r2SCAN+rVV10 gives a metal–ferroelectric–metal stack (P4mm PbZr₀.₅Ti₀.₅O₃ (001) film, TiC (001) electrodes, short-circuited) (16 cation planes thick, ending in (Zr,Ti)O2 below and PbO above, ordered alloy, rock-salt TiC strained to fit the film, abrupt single-domain model, polarized away from the top interface, at the interface that the polarization points toward) (remark: not checked against measurements; the electrode is strained by up to 7.7%) an areal density of Zr(film)–Ti(electrode) contacts of 12.6 per nm², a minimum d(Zr–Ti) across the interface (film Zr, electrode Ti) of 3.09 Å and a mean interfacial bond length between film Zr and electrode Ti of 3.09 Å.

HSE06 ΔSCF on r2SCAN geometries gives gallium zinc oxide (amorphous, 2 Ga per 1 Zn) (pristine structure from quench run 8) (remark: such values missed their lab check; a learned potential made the glass) an average O 1s − Ga 2p core-level binding energy difference minus that of crystalline β-Ga₂O₃ of -0.06 eV and a change in mean BE(O 1s) − mean BE(Zn 2p) vs. crystalline ZnO of 0.00 eV.

rev-vdW-DF2//r2SCAN+rVV10 predicts that the removal of one surface atom as SiCl4(g) on initially bare Si(111), with adatoms and rest atoms (2×2), after adsorbing 3.9 Cl per nm² (1.53 nm² cell) (remark: not checked against measurements; an upper bound) has an energy cost of removal at the easiest site found, with any ligands abstracted from the surface of 5.18 eV.

hybrid DFT (HSE06) predicts that a W-on-Hf substitution next to a Si-on-Hf substitution (WHf–SiHf) in baddeleyite-type HfO₂ (spin magnetic moments of 2 and 1 μB in charge states 0 and -1, respectively, metastable in charge state 0) (remark: may be a broken-symmetry spin state) has a charge-state transition level (0/−) referenced to the VBM of 3.73 eV and a charge-state transition level (0/−) under the CBM of 1.98 eV.

RPBE//r2SCAN+rVV10 gives the reaction Zr* + TMEDA(g) → Zr(TMEDA)* (TMEDA = tetramethylethylenediamine) at a top Zr atom (originally bonded to 6 F) on amorphous ZrF₄ (1.39 nm² supercell) (remark: not checked against measurements; one site of one small amorphous model) a ΔE of ligand uptake of 0.02 eV.

binary-encounter-Bethe (BEB) theory on Hartree-Fock orbitals with an ωB97M-V threshold gives gaseous WO2Br2 (name: dibromodioxotungsten) (remark: not checked against measurements) a 12 eV total electron ionisation (EI) cross-section of 0.0339 Å².

rev-vdW-DF2 predicts that inward hopping of H at the Mo (111) facet (H coverage 9.7 nm⁻² (5 per cell), least strongly bound atom, lowest-energy adsorption site → lowest-energy subsurface site (depth ≤ 2.15 Å), others stay on the surface) (remark: not checked against measurements) has an overall activation energy (no ZPE) of 1.19 eV, a zero-point energy correction to the barrier of 0.03 eV and a frequency prefactor evaluated at 300 °C of 7.6e+12 s⁻¹.

hybrid DFT (HSE06) predicts that a Be-on-Si substitution next to a Be-on-Si substitution (BeSi–BeSi) in 4H-SiC (most favourable atomic arrangement for each defect charge) (remark: not checked against measurements) has a lowest eigenvalue of the elastic dipole tensor in charge state 0 (positive for lattice expansion) of -6.9 eV, a median of the three elastic dipole tensor eigenvalues for the defect with charge 0 (positive when the crystal tends to expand) of -1.2 eV and a largest principal value of the elastic dipole tensor in charge state 0 (positive for lattice expansion) of 5.9 eV.

PBE0-D3(BJ)/SMD//B3LYP-D4 predicts that the scission by HF(aq) with H₃PO₄(aq) of the Si–N bond in the SiH(OH)₂-NHSiH₃ cluster model of SiN_x (reactants plus 3 explicit H2O, preformed etchant complex conc. 1 M, associative mechanism) (remark: this method missed its lab check; the change with temperature is unreliable; ωB97M-V's Si-N barriers are far below those from measured etch rates) has a log10 of the Eyring rate constant per bond (s⁻¹) at 80 °C and 1 M preassociated etchant of 5.4 and a log10 of the Eyring rate constant per bond (s⁻¹) at 160 °C and 1 M preassociated etchant of 4.8.

r2SCAN+rVV10 predicts that the reaction Si-H + HCl → Si-Cl + H2 of one molecule with one Si-H bond in hydrogenated amorphous silicon carbonitride (SiCN:H) with 21% H (modelled as Si46N32C26H28) (at one 1.49 Å bond picked for a low transition state and for a low product, with the attacked Si bonded to 1 H, 2 N and 1 C, and the leaving H to 1 Si, in the product) (remark: the glass is a bond-switching model) has a distance between the attacked Si and the Cl of the molecule of 2.07 Å.

B2GP-PLYP-D3(BJ)//ωB97X-D3(BJ) predicts that the gas-phase dissociative ionization e⁻ + Si(NMe2)2(OH) → Si(NMe2)(OH) + NMe2⁺ (rearranged) + 2 e⁻ (remark: not checked against measurements) has a thermodynamic threshold (T = 0 K) of 7.62 eV.

ωB97M-V//ωB97X-D3(BJ) gives the reactant adduct in the vapor-phase protolysis step IrF₆ + PH₃ → Ir(PH₂)F₅ + HF (quartet PES) (remark: not checked against measurements; strong spin-orbit coupling is left out) an enthalpy relative to the separated reactants at 298 K of -72.0 kJ mol⁻¹.

rev-vdW-DF2 gives the band of the antisymmetric N-C stretch of CH3 bonded to N (one mode per cell) at the reacting site after the step N-Hf(NH2)(NMe2)2* + NH3 → N-Hf(NH2)2(NMe2)* + HNMe2 (earlier: Hf(NMe2)4 binds at N-H and loses NMe2 as HNMe2, then NH3 replaces the grafted group's NMe2 with NH2, releasing HNMe2) on NH₂/NH-terminated β-Si₃N₄(0001) (6.0 NH₂ nm⁻², 6.0 NH nm⁻²) (1.5 nm² surface cell) (remark: such values missed their lab check in r2SCAN+rVV10; the product may have lower forms) a harmonic frequency of 1147 cm⁻¹.

HSE06 on r2SCAN geometries predicts that an In atom (bonded to 4 O; 3.29 Å from the defect) at an O vacancy holding one H (charge +1; as H on metal; the missing O was bonded to 1 In, 2 Ga and 1 Zn; nearest metals Ga at 1.9 Å, In at 2.4 Å, Zn at 2.5 Å, Ga at 2.6 Å and Ga at 3.5 Å) in non-crystalline In–Ga–Zn oxide with [In]:[Ga]:[Zn] = 3:2:1 (remark: such values missed their lab check, which had only other elements; a learned potential made the glass) has a quadrupole coupling constant C_Q of ¹¹⁵In of 303 MHz.

r2SCAN+rVV10 gives Li/Si co-substituted GaN in the layered hexagonal phase, kept flat, with cation-site fractions of 2.08% and 4.17%, respectively (0 GPa, Ga₄₅Si₂LiN₄₈ quasirandom supercell, single configuration) (remark: not checked against measurements) a lattice parameter a of 3.292 Å and a c-axis length of 4.677 Å.

r2SCAN ΔSCF on HSE06 geometries predicts that a Hf atom (bonded to 6 O at 2.02 to 2.16 Å; 2.4 Å from the defect's centre; 3.9 Å into the orthorhombic Hf0.5Zr0.5O2 from the interface) at an O vacancy (charge +2; 4.5 Å into the orthorhombic Hf0.5Zr0.5O2 from the interface) in a stack of orthorhombic Hf0.5Zr0.5O2(100) on amorphous SiO2 (remark: atoms' shifts narrowly missed their lab check; one small model of the interface; the alloy is an ordered stand-in; includes a wider rearrangement of the stack; the frozen core made Hf's shifts 21% too large in test molecules) has a Hf 4f core-level shift vs. the average line in pristine orthorhombic Hf₀.₅Zr₀.₅O₂ of 0.29 eV.